Simulation summary

compound, space group, system, theory, remark, result, expt.
InPt2Si2, C2/m, -, r2SCAN, -, formation energy per atom -0.52 eV per atom, -
barium strontium calcium selenide (BaSr2CaSe4), "P2/m, No. 10", -, r2SCAN, -, mean Se–neighbor distance (6 nearest neighbors) 3.150 Å, -
Al3As2P, "P3m1, No. 156", -, PET-OMat-S+D3(BJ) (machine-learned potential), -, elastic stiffness constant C44 36.20 GPa; Poisson's ratio (Voigt–Reuss–Hill average) 0.273; H_V (empirical estimate) 6.256 GPa; v_L (polycrystal) 6.333 km/s; polycrystalline transverse sound velocity 3.538 km/s; Debye temperature from elastic constants 419.2 K, -
Hg3ZnSe2Te2, "R3m, No. 160", -, rVV10, -, formation energy per atom -0.16 eV per atom, -
Ru-Co-Al compound RuCo2Al3, "P4/mmm, No. 123", -, MS1, -, average DOS within approximately ±0.2 eV of the Fermi level 0.273 states/eV per atom, -
Fe-Pb compound FePb2, "P4_2/mnm, No. 136", -, r2SCAN, not the ground state, formation energy per atom 0.41 eV per atom, -
silver nickel aluminum oxide (AgNi2AlO4), "I-42m, No. 121", in the AgZn2AlO4 lattice, r2SCAN+rVV10, "doubtful: the run may have ended in a false, metastable or unconverged electronic or spin state", average DOS within approximately ±0.2 eV of the Fermi level 0.305 states/eV per atom; near-E_F spin polarization -99.21 %, -
W-Nb compound W2Nb, "Cmcm, No. 63", +1.2% biaxial strain parallel to (100), HISS+SOC, -, calculated E_gap 0.00 eV, -
Cu2ZnSiS4, Pmn21, -0.75% biaxial strain in the (001) plane, r2SCAN, -, calculated E_gap 1.85 eV, "unstrained Cu2ZnSiS4 (orthorhombic, wurtzite-derived, Pmn21): band gap = 3.04 eV"
CsRbPdCuCl6, "I-4m2, No. 119", -, r2SCAN, -, crystal density 4.037 g cm⁻³; mean nearest-neighbour distance 2.574 Å; unit-cell edge length a 7.058 Å; c 9.927 Å; mean Cs–neighbor distance (12 nearest neighbors) 3.526 Å; mean Rb–neighbor distance (12 nearest neighbors) 3.526 Å, -
GaB2As2Sb, "Imm2, No. 44", -, PET-OMAD-S (machine-learned potential), -, Debye temperature from elastic constants 395.8 K, -
Ag-Al compound AgAl5, "P-62m, No. 189", -, PBEsol, -, B_0 84 GPa, -
TiSiO4, I-4, -, r2SCAN, doubtful, effective mass of electrons 3.85 m_0, -
chalcopyrite AgAlSe2, I-42d, -, PBEsol, -, calculated E_gap 1.08 eV, band gap = 2.55 eV (chalcopyrite)
Fe-Co-Al-Sn compound Fe8Co2AlSn, "I4/mmm, No. 139", -, PBEsol, -, lowest ω_opt(Γ) (< 0 if imaginary) 126.5 cm-1, -
YTiNO2, "I2_12_12_1, No. 24", -, PBEsol, -, reciprocal of the direction-averaged inverse hole effective mass 0.853 m_0; polycrystalline shear modulus in the Voigt-Reuss-Hill approximation 99.40 GPa; E_VRH 256.0 GPa; Poisson's ratio (Voigt–Reuss–Hill average) 0.288; v_L (polycrystal) 7.888 km/s, -